First-principles data

Q: What does PBE0-D3(BJ)/SMD//B3LYP-D4 give for the cleavage of the Si-N bond of Si(OH)3-N(SiH3)2, a silicon nitride model cluster, by H₂O with acetic acid assistance in water (3 extra explicit H2O, [etchant] = 1 M, associative pathway) (remark: this method missed its lab check)?
A: The Gibbs free energy of association of the separated reactants into the reactant complex at 25 °C is 5.7 kJ mol⁻¹, the ΔG_TS1 relative to the sum of the isolated reactants (Si–O bond making, T = 25 °C) is 78.8 kJ mol⁻¹, the ΔG_IM relative to the sum of the isolated reactants (adduct intermediate, T = 25 °C) is 53.0 kJ mol⁻¹ and the Gibbs free energy of the product complex relative to the separated reactants at 25 °C is -14.6 kJ mol⁻¹.